Computed values

r2SCAN meta-GGA gives a substitutional tin impurity at the hafnium site adjacent to a substitutional tantalum impurity at the hafnium site (SnHf–TaHf) in monoclinic HfO2 (charge -1, atom: Sn with 7 O at 2.12 to 2.58 Å, part of the defect) a ground-state q_Bader(Sn) of 1.58 e.
r2SCAN meta-GGA gives Sn on W's site in amorphous W50Si20N30 (mean over sites) (remark: a learned potential made the glass) a net atomic charge of Sn from Bader analysis of 0.74 e, a Bader atomic volume of Sn of 16.5 Å³, a local magnetic moment of Sn of 0 Bohr magnetons and a shortest interatomic distance from Sn of 2.20 Å.
r2SCAN meta-GGA predicts that tin interstitial in amorphous Ti35Al15N50 (relaxation started from the biggest holes in the network, averaged over sites) (remark: a learned potential made the glass) has a Bader charge of Sn at its equilibrium site of -0.32 e, an atomic volume of Sn at its relaxed site from Bader analysis of 25.2 Å³, a magnetic moment of Sn at rest (not at a saddle point) of 0 Bohr magnetons and a separation of the tin atom from its closest neighbor in the relaxed state of 2.31 Å.
r2SCAN meta-GGA gives interstitial tin diffusion in cubic Ni3Si [Pm-3m, No. 221] a Bader charge of Sn in the lowest-energy configuration of 0.68 e, a μ(Sn) in the lowest-energy state of 0 Bohr magnetons, a relaxation volume in the lowest-energy state of 29.3 Å³, a minimum Sn-Ni distance in the ground state of 2.53 Å and a minimum Sn-Si distance in the ground state of 2.73 Å.
r²SCAN on r²SCAN+rVV10 geometries predicts that a Sn atom (in C6H18N3Sn; bonded to 3 N) of reacted Sn(NMe2)4 (split into C6H18N3Sn (on In) and C2H6N (on P)) on clean (110)-oriented InP surface (surface coverage 0.68 nm⁻²) (remark: other products may be lower) has a ground-state partial charge on Sn from Bader analysis of 1.17 e, a Bader charge on Sn in the core-hole state, including the charge of the hole of 1.50 e and an adsorbate's uptake of Bader electrons in response to core ionisation (overstates the charge transfer) of 0.25.
r2SCAN meta-GGA gives a substitutional magnesium impurity at the gallium site adjacent to a substitutional tin impurity at the gallium site (MgGa–SnGa) in ZB GaAs (charge 0, atom: Sn with 4 As at 2.57 to 2.61 Å, part of the defect) a ground-state q_Bader(Sn) of 0.81 e.
r2SCAN meta-GGA gives interstitial tin diffusion in orthorhombic Mo2C [Pbcn, No. 60] (a < c < b) a Bader charge of Sn in the lowest-energy configuration of 0.05 e, a μ(Sn) in the lowest-energy state of 0 Bohr magnetons, a relaxation volume in the lowest-energy state of 20.8 Å³, a minimum Sn-Mo distance in the ground state of 2.50 Å and a minimum Sn-C distance in the ground state of 2.65 Å.